First-principles data

At the HSE level, regular Si-O bond near the a-HfO2/a-SiO2 interface (1.3 Å into the amorphous SiO2 from interface 1, total charge 0, reaction: among the atoms of Si-O + HCl, a step that breaks Cl-H and forms O-H and Si-Cl) (remark: one path at one site in one model; a more direct path may be much lower; more than one step, with one saddle converged; not checked against measurements) shows an energy at the top of the minimum-energy path relative to the unreacted neutral site and isolated HCl of 3.41 eV.